First-principles data

K3B6O10Br (No. 160), K-site Sr, 1 in 6 by GGA-PBEsol => net spin moment of the cell 1 μB, largest spin moment on one atom 0.107 μB
HfTi2Sb (No. 63) by r2SCAN+D3(BJ)-ATM => energy of formation -0.48 eV/atom
Ta5Mo4Co(110) slab (No. 123), 4.5 Å film by r2SCAN meta-GGA => surface energy 2.79 J/m2
Ti6RuFe, (100)-oriented film, about 11 Å thick ({110} on the underlying tetragonal axes), with Co for the outermost Fe by HSE06 hybrid DFT => density of states within about 0.2 eV of the Fermi level 0.742 states/eV per atom
Cr3Ge (Pm-3n) by HSEsol => density of states within about 0.4 eV of the Fermi level 0.506 states/eV per atom
UNi4In (F-43m), Cd substituting for In, 1 in 4 by DFT-LDA (remark: doubtful: it includes the strain energy of another functional's geometry) => substitution energy 0.17 eV
Al5PSb4 (Imm2) by GGA-PBEsol => hole mass (harmonic mean over directions) 0.295 m_e, shear modulus (Hill average) 31.20 GPa, Young's modulus (Hill average) 79.43 GPa, highest zone-centre vibration of the computed cell 403.1 cm⁻¹, Poisson's ratio (Hill average) 0.273, Vickers hardness (empirical estimate) 4.711 GPa
Hf3PTe3 (No. 11), neutral vacant Hf site (12-fold site), 28-atom cell, from the pure elements by r2SCAN meta-GGA => defect formation energy 2.84 eV